Calculated properties

monoclinic ZnCu2SiTeSe3 (#8)
functional: r²SCAN
highest phonon frequency: 401 cm-1
highest longitudinal phonon frequency at gamma: 401 cm-1
mean phonon frequency: 165 cm-1
Debye temperature of the mean phonon frequency: 316 K
widest phonon gap: 146 cm-1
zero point energy: 30.6 meV/atom

rhombohedral BaPtB2O6 (#148)
functional: r²SCAN
highest phonon frequency: 1337 cm-1
highest longitudinal phonon frequency at gamma: 1335 cm-1
mean phonon frequency: 516 cm-1
Debye temperature of the mean phonon frequency: 991 K
widest phonon gap: 228 cm-1
zero point energy: 96.1 meV/atom

trigonal BaZnBe2B2O6F2 (#147)
functional: r²SCAN
highest phonon frequency: 1381 cm-1
highest longitudinal phonon frequency at gamma: 1381 cm-1
mean phonon frequency: 519 cm-1
Debye temperature of the mean phonon frequency: 996 K
widest phonon gap: 231 cm-1
zero point energy: 96.6 meV/atom

Heusler GaTaNi2
functional: r²SCAN
highest phonon frequency: 224 cm-1
mean phonon frequency: 147 cm-1
Debye temperature of the mean phonon frequency: 281 K
widest phonon gap: 12 cm-1
zero point energy: 27.3 meV/atom
isochoric specific heat at 298 K: 0.259 J/(g K)